Simulation summary

DD-PBE0 on HSE06 geometries run on wurtzite gallium nitride, complex of a Li substitutional on Ga and a Mn substitutional on Ga, charge +1, spin 1/2, about Cs symmetry, nucleus: Ga with 4 N at 1.92 to 1.96 Å, 6.12 Å from the atom with the most spin, mean of 2 alike (remark: the ground state is unsure; may not be the lowest state of this charge; may be spin-contaminated) finished: CQ(⁶⁹Ga) = 15.1 MHz, integrated spin magnetization in the atom's Voronoi volume = 0.005 electrons
r2SCAN on HSE06 geometries run on monoclinic gallium oxide, complex of a Ca substitutional on Ga and a vacant O site, charge 0, spin 1/2, on the O site with 3 Ga at a mean 1.91 Å and the Ga site with 6 O at a mean 2.00 Å, about C1 symmetry, nucleus: Ga with 3 O at 1.83 to 1.86 Å, with the most spin (remark: this charge is never the stable one) finished: CQ(⁶⁹Ga) = 22.3 MHz, integrated spin magnetization in the atom's Voronoi volume = 0.460 electrons